| Formula | Space group | Theory | DOS within ~0.4 eV of E_F [states/eV per atom] |
|---|---|---|---|
| Be8HfTa3 | Fmmm | r2SCAN meta-GGA | 0.326 |